Within PET-OMat-S (machine-learned potential), KLaS2 (R-3m) is found to have a lowest optical phonon at the zone centre (negative if imaginary) of 87.15 cm⁻¹.